r2SCAN run on chromium at the Mo(110)//bcc Ta(110) coincidence interphase boundary, ground-state site, 1 solute atom / 0.63 nm², 9:8 surface-cell match, in-plane rotation 19.5°, strain in Ta 1.1% and 1.1% (remark: an idealized interface, with no sites tried inside the Ta; an atom of the conductor has entered the other material) finished: nearest Mo neighbour distance from the Cr solute = 2.51 Å, nearest Ta neighbour distance from the Cr solute = 2.58 Å, net atomic charge of the Cr solute (Bader) = -0.26 e, Hirshfeld-projected local moment on the Cr impurity atom = 0.00 Bohr magnetons, V_Voronoi of the Cr solute = 15.2 Å^3